{"compound": "CaNaSb", "space_group": "P-62m, #189", "method": "HSE06 hybrid DFT", "calculated E_gap [eV]": 1.51}